DFT results

compound & system & theory & shortest bond from adsorbate Al to surface Mo [Å] & shortest bond from adsorbate N to surface Mo [Å] & largest change in Al-N bond length on adsorption [Å] & largest change in C-N bond length on adsorption [Å] & largest change in C-H bond length on adsorption [Å] \\
\hline
Al(NMe2)3 adsorbed on bare Mo(110) & molecular adsorption, coverage 0.89 nm⁻² & r2SCAN+rVV10 & 2.65 & 2.37 & 0.144 & 0.024 & 0.010 \\